- NiFe (Pm-3m): GGA-PBE E_form 0.08 eV atom⁻¹
- HfZrTi2S8 (P3m1): PBE+D3(BJ) E_form -1.53 eV atom⁻¹
- InGa3AlSb5 (Imm2): GGA-PBEsol (remark: doubtful: it includes the strain energy of another functional's geometry) E_form -0.09 eV atom⁻¹
- InGaSc2N4 (P-42m): PBE+D2 (remark: doubtful: it includes the strain energy of another functional's geometry) E_form -0.95 eV atom⁻¹
- Zr2TiN3 (P2_1/m): r2SCAN+rVV10 (remark: doubtful: it includes the strain energy of another functional's geometry) E_form -2.01 eV atom⁻¹
- ordered Ga0.5Al0.5P (P3m1): MACE-MPA-0 (machine-learned potential) E_form -0.53 eV atom⁻¹
- Pb3HfTi2O9 (Cmmm): GGA-PBE (remark: doubtful: it includes the strain energy of another functional's geometry) E_form -2.43 eV atom⁻¹
- NaPt3B (P6/mmm): PW91 E_form -0.45 eV atom⁻¹
- In2CrF4 (I4/mmm): GGA-PBEsol E_form -1.81 eV atom⁻¹
- AgHg2GaS4 (Pmn2_1): GGA-PBE (remark: doubtful: it includes the strain energy of another functional's geometry) E_form -0.31 eV atom⁻¹
- bixbyite La2O3: GGA-PBE E_form -3.43 eV atom⁻¹; vs measured: La2O3 (P-3m1): formation enthalpy -1796 kJ/mol
- Ge3P4 (P6_3/m): r²SCAN E_form 0.26 eV atom⁻¹
- Cs2PbCdBr6 (P4/mmm): WC (remark: doubtful: it includes the strain energy of another functional's geometry) E_form -1.37 eV atom⁻¹
- Ge4SSe3 (Pm): rev-vdW-DF2 E_form -0.28 eV atom⁻¹
- YLuAl2O6 (I-42m): GGA-PBE E_form -3.24 eV atom⁻¹
- KSb2 (Fd-3m): PBEsol+D3(BJ) (remark: doubtful: it includes the strain energy of another functional's geometry) E_form -0.27 eV atom⁻¹